Computed values

1. Co4NiCu (P3m1), (11-20) surface, 7.4 Å film: HSE06 hybrid DFT theoretical band-gap energy 0.0 eV
2. Ti3Ta3Ge4 (C2), As substituting for Ge (site 2 of 3), 1 in 12: r2SCAN meta-GGA substitutional energy -0.2 eV